DD-PBE0 on HSE06 geometries gives As on Ga's site next to Sn on Ga's site in zinc-blende GaAs (F-43m) (charge 0, spin 1/2, about Cs symmetry, nucleus: As with 3 Ga at 2.44 to 2.45 Å and 1 As at 2.51 Å, 2.51 Å from the atom with the most spin) (remark: the isotropic part lacks core polarization) an isotropic ⁷⁵As hyperfine coupling a of 77.2 MHz and an axial ⁷⁵As hyperfine coupling b (A∥ = a + 2b) of 28.5 MHz.